Simulation summary

When magnesium metasilicate (MgSiO3) (space group Pmma) is calculated with rev-vdW-DF2, the conduction-band effective mass is 0.42 m0. We ran r2SCAN meta-GGA on Ga2Al5As5Sb2 (space group R3m) and found that its conduction-band effective mass is 0.36 m0. We ran r2SCAN meta-GGA on Cd2AlBiO6 (space group R3) and found that its conduction-band effective mass is 0.20 m0. We ran r2SCAN meta-GGA on NaLiCu2Br4 (space group I222) (remark: doubtful: it relaxed to a cell whose proportions differ from the given one's by over 8%) and found that its conduction-band effective mass is 0.62 m0.